Simulation summary

When Fe₃NiB₂ [Fmm2] (uniaxial [001] strain of -3%, laterally clamped) is calculated with PBEsol (remark: doubtful), the energy relative to the unstrained cell is 11.83 meV/atom.

When ordered RuGe₀.₂Si₀.₈ [R3̄m] is calculated with PBEsol, the density of states within about 0.2 eV of the Fermi level is 0.145 states/eV per atom.

We ran PBE on SnGe₂Se₃ [C2/m] (external pressure of 3 GPa) and found that its longest distance from Ge to its first shell of neighbours is 2.859 Å and its change in volume is -5.071 %.

We ran PBEsol on Cu₂InAlO₄ [P3̄m1] and found that its elastic constant C33 is 449.8 GPa and its elastic constant C44 is 24.11 GPa.

We ran optB88-vdW on SnSi₂Ge₃ [Imm2] (+1% strain applied along the [001] axis) and found that its energy relative to the unstrained cell is 0.634 meV/atom and its uniaxial stress, positive in tension is 0.810 GPa.

We ran revPBE on ordered Zr₀.₂₅Ti₀.₇₅O₂ [Pmmm] (remark: doubtful: it includes the strain energy of another functional's geometry) and found that its formation energy is -2.89 eV/atom.

When TiNb₂TaC₄ [P2/m] ((100)-plane biaxial strain: -1.2%) is calculated with PBE, the longest distance from Ti to its first shell of neighbours is 2.193 Å and the strain normal to the (100) plane is 0.825 %.

When Mg3Zn3SSe5 [Cm] is calculated with HSE06@PBE, the computed smallest direct gap is 2.708 eV.

We ran PBE0@PBE on SnF₂ [P4₂/mnm] and found that its computed smallest direct gap is 4.401 eV.

We ran PBE+D3(BJ) on ordered WS₁.₂₅Te₀.₇₅ [P3m1] (+1% strain applied along the [11̄00] axis) and found that its lattice constant a is 3.296 Å, its lattice constant c is 25.48 Å, its density is 8.921 g/cm³, its mean distance to the nearest neighbour is 2.519 Å, its shortest distance from S to its first shell of neighbours is 2.416 Å and its longest distance from S to its first shell of neighbours is 2.445 Å.

We ran LDA on Fe3Ni5 [Pmm2] (remark: doubtful: it includes the strain energy of another functional's geometry) and found that its formation energy is 0.04 eV/atom.

We ran PET-MAD-S 1.6+D3(BJ) (machine-learned potential) on Li₅PS₄Cl₂ [Amm2] (+0.75% strain applied along the [010] axis) and found that its volume is 18.0 Å³/atom.

When SnSiO4 [F-43m] is calculated with WC (remark: doubtful), the hole mass (harmonic mean over directions) is 2.109 m_e.

We ran rVV10 on Cd₂FeClBr₅ [P3m1] and found that its lattice constant a is 3.923 Å, its lattice constant c is 18.38 Å, its density is 4.852 g/cm³, its mean distance to the nearest neighbour is 2.738 Å, its shortest distance from Cl to its first shell of neighbours is 2.690 Å and its longest distance from Cl to its first shell of neighbours is 2.690 Å.

We ran PBE on NaMgSb [P4/nmm] (-3.6% biaxial strain in the (001) plane, other dimensions held) and found that its mean distance to the nearest neighbour is 2.967 Å, its shortest distance from Mg to its first shell of neighbours is 2.873 Å and its longest distance from Mg to its first shell of neighbours is 3.549 Å.

When TaReSe₄ [P6̄m2] (external pressure of 1.5 GPa) is calculated with PBE+D3(BJ), the density of states within about 0.2 eV of the Fermi level is 0.784 states/eV per atom.